isolated Ru adatom on W(110) whose top layer contains Pb at a fraction of 1/4 by r2SCAN+rVV10 (remark: the adatom is metastable, as it's lower once it enters or rearranges the surface; the added element's arrangement is assumed) => nearest-neighbor W distance at the lowest-energy site 2.45 Å, zad − z_top(clean) at the lowest-energy site 0.94 Å, Bader charge in the most favourable adsorption site -0.63 e, magnitude of the adatom's Hirshfeld magnetic moment (spin only) at the lowest-energy site 0.44 μ_B
Mo adatom on pseudomorphic 2 ML W/Ta(110) by r2SCAN+rVV10 (remark: the added element's arrangement is assumed) => shortest distance to an W atom at the transition state of the lowest-barrier hop 2.38 Å, adatom z coordinate at the saddle point of the easiest hop, with the clean surface's topmost atom at z = 0 1.84 Å, Bader charge at the transition state for the most favourable hop -0.05 e, absolute value of the Hirshfeld-projected spin moment on the adatom, easiest-hop TS 0.00 μ_B
single F adatom on clean tetragonal W2N(001) (β-Mo2N structure) by rev-vdW-DF2 (remark: the surface is metastable, as it has a lower form) => shortest distance to an W atom at the transition state of the lowest-barrier hop 2.10 Å, adatom z coordinate at the saddle point of the easiest hop, with the clean surface's topmost atom at z = 0 1.40 Å, Bader charge at the transition state for the most favourable hop -0.72 e, absolute value of the Hirshfeld-projected spin moment on the adatom, easiest-hop TS 0.00 μ_B